Simulation summary

When the reaction [C6H6N]* + HfCpCl3 → Cl* + [C6H6N]Hf(C5H5)Cl2 (HfCpCl3 = trichloro(cyclopentadienyl)hafnium) at a full inhibitor layer of aniline (bound by aniline + OH* → C6H6N* + H2O; 4.2 per nm²) on amorphous HfO2 with 6.7 OH per nm² (1.19 nm² cell, gas at 10 Pa) is calculated with transition-state theory on ωB97M-V//r2SCAN+rVV10 (remark: not checked against measurements; one patch of a glass that a learned potential made; with estimated vibrations), the Arrhenius Ea of the reaction from the adsorbed state at 250 °C is 1.12 eV, the log10 of the rate constant from the adsorbed state in s⁻¹ at 250 °C is 0.3, the log10(k_rev/s⁻¹) at 250 °C is 0.1, the EA (Arrhenius) for volatile product desorption at 250 °C is 0.92 eV, the decadic logarithm of the rate constant for release of the gaseous product from the surface in s⁻¹ at 250 °C is 11.2 and the lg of the reactive collision probability at the surface at 250 °C is -11.9. We ran r2SCAN+rVV10 on the reaction HfCp(NMe2)3 → C11H22HfN3* + H* (by C-H scission; HfCp(NMe2)3 = (cyclopentadienyl)tris(dimethylamido)hafnium) at a full inhibitor layer of thiophene (bound by thiophene → C4H3S* + ½ H2; 4.7 per nm²) on clean (111) facet of Cu (1.48 nm² cell) and found that its Bader atomic charge of the Cu atom taking part in the reaction, at the transition state is 0.08 e, its Bader atomic charge of the C atom taking part in the reaction, at the transition state is 0.55 e and its Bader atomic charge of the H atom taking part in the reaction, at the transition state is -0.21 e. We ran r2SCAN+rVV10 on the reaction HfCp(NMe2)3 → C11H22HfN3* + H* (by C-H scission; HfCp(NMe2)3 = (cyclopentadienyl)tris(dimethylamido)hafnium) at a full inhibitor layer of benzenethiol (bound by PhSH → C6H5S* + ½ H2; 1.9 per nm²) on bare Ru(0001) (1.57 nm² cell) (remark: the inhibitors move aside, over an unknown barrier) and found that its transition-state C–H distance (reacting atoms) is 1.52 Å, its transition-state H–Ru distance (reacting atoms) is 2.57 Å and its transition-state C–Ru distance (reacting atoms) is 2.18 Å. We ran HSE06-D3(BJ)//r2SCAN+rVV10 on the reaction O-H* + Ru(EtCp)2 → O-Ru(EtCp)* + EtCpH (Ru(EtCp)2 = bis(ethylcyclopentadienyl)ruthenium) at a full inhibitor layer of (tert-butyl)(dimethylamino)dimethylsilane (bound by SiMe2(tBu)(NMe2) + H* → SiC6H15* + C2H7N; 2.1 per nm²), less one molecule per cell, on amorphous SiO2 with 4.1 OH per nm² (1.45 nm² cell) (remark: not checked against measurements; a higher saddle may lie on the way; an unconfirmed saddle; one patch of a glass that a learned potential made; the slab has a lower form) and found that its apparent barrier (transition state vs. separated reactants) is 1.74 eV and its activation barrier from the adsorbed state is 2.73 eV. When the reaction Hf(NMe2)4 → Hf(NMe2)3* + NMe2* (Hf(NMe2)4 = tetrakis(dimethylamido)hafnium) at a full inhibitor layer of tris(dimethylamino)(methyl)silane (bound by SiMe(NMe2)3 → SiC5H15N2* + C2H6N*; 1.3 per nm²) on clean (110) facet of W (1.48 nm² cell, gas at 10 Pa) is calculated with transition-state theory on r2SCAN+rVV10 (remark: not checked against measurements; the inhibitors move aside, over an unknown barrier; the product can fall back, so it assumes a further step that takes 1 s; with estimated vibrations), the log₁₀ of the net reaction rate per surface site (s⁻¹) at 150 °C, side reactions ignored is -32.7, the log₁₀ of the net reaction rate per surface site (s⁻¹) at 250 °C, side reactions ignored is -30.2 and the log₁₀ of the net reaction rate per surface site (s⁻¹) at 350 °C, side reactions ignored is -28.5. We ran rev-vdW-DF2//r2SCAN+rVV10 on W(CO)6 adsorbed on a full inhibitor layer of aniline (bound by aniline → C6H6N* + ½ H2; 4.5 per nm²) on bare TiN(100) surface (1.78 nm² cell) (remark: not checked against measurements; its electronic state is in doubt) and found that its molecular ΔE_ads (negative for binding) is -0.24 eV. When the reaction [C6H5N]H* + InMe3 → [C6H5N]InMe2* + CH4 (InMe3 = trimethylindium) at a full inhibitor layer of aniline (bound by aniline + OH* → C6H6N* + H2O; 4.5 per nm²), less one molecule per cell, on OH-terminated amorphous Al2O3 (7.2 OH nm⁻²) (1.11 nm² cell, gas at 10 Pa) is calculated with transition-state theory on r2SCAN+rVV10 (remark: not checked against measurements; one patch of a glass that a learned potential made; the slab has a lower form; with estimated vibrations), the log₁₀ of the net reaction rate per surface site (s⁻¹) at 150 °C, side reactions ignored is -5.6, the log₁₀ of the net reaction rate per surface site (s⁻¹) at 250 °C, side reactions ignored is -4.8 and the log₁₀ of the net reaction rate per surface site (s⁻¹) at 350 °C, side reactions ignored is -4.3. We ran RPBE//r2SCAN+rVV10 on the reaction C8H17S* → C8H16 + SH* at a full inhibitor layer of 1-octanethiol (bound by OctSH → C8H17S* + ½ H2; 5.9 per nm²) on clean (110) facet of Mo (1.54 nm² cell) (remark: r2SCAN+rVV10 missed its lab check on layers' densities and losses; a higher saddle may lie on the way) and found that its activation energy Ea is 2.03 eV.